## BeHgP₄Si₂ (#82)
DFT-PBEsol results
C13: 67.07 GPa
C33: 143.7 GPa
C44: 68.02 GPa
Poisson's ratio from the Hill-averaged bulk and shear moduli: 0.254
longitudinal wave velocity of the polycrystalline aggregate: 6.118 km s⁻¹
speed of sound (shear waves, polycrystal): 3.513 km s⁻¹

## Al₂SSi (#122)
DFT-PBEsol results
C13: 52.48 GPa
C33: 103.0 GPa
C44: 42.73 GPa
Poisson's ratio from the Hill-averaged bulk and shear moduli: 0.293
longitudinal wave velocity of the polycrystalline aggregate: 7.168 km s⁻¹
speed of sound (shear waves, polycrystal): 3.879 km s⁻¹

## AlC₂Hf (#123)
DFT-PBEsol results
C13: 113.3 GPa
C33: 374.4 GPa
C44: 86.43 GPa
Poisson's ratio from the Hill-averaged bulk and shear moduli: 0.272
longitudinal wave velocity of the polycrystalline aggregate: 6.557 km s⁻¹
speed of sound (shear waves, polycrystal): 3.672 km s⁻¹

## CMoNNb (#160)
DFT-PBEsol results
C13: 201.8 GPa
C33: 420.2 GPa
C44: 52.64 GPa
Poisson's ratio from the Hill-averaged bulk and shear moduli: 0.369
longitudinal wave velocity of the polycrystalline aggregate: 7.040 km s⁻¹
speed of sound (shear waves, polycrystal): 3.206 km s⁻¹

## As₂Mg (#98)
DFT (LDA) results
C13: 33.68 GPa
C33: 91.05 GPa
C44: 24.37 GPa
Poisson's ratio from the Hill-averaged bulk and shear moduli: 0.322

## AuBrCa₂O₂ (#166)
DFT-HSE06 results
C13: 33.51 GPa
C33: 112.7 GPa
C44: 17.52 GPa
Poisson's ratio from the Hill-averaged bulk and shear moduli: 0.323
longitudinal wave velocity of the polycrystalline aggregate: 4.138 km s⁻¹
speed of sound (shear waves, polycrystal): 2.118 km s⁻¹

## O₃PdSr (#186)
DFT-PBEsol results
C13: 29.86 GPa
C33: 231.9 GPa
C44: 1.94 GPa
Poisson's ratio from the Hill-averaged bulk and shear moduli: 0.377

## AlTi₂Zn (#123)
DFT-PBEsol results
C13: 99.24 GPa
C33: 166.3 GPa
C44: 113.3 GPa
isotropically averaged Drude plasma energy: 4.107 eV
ωp (basal plane): 4.514 eV
intraband plasma energy for polarisation parallel to the c axis: 3.138 eV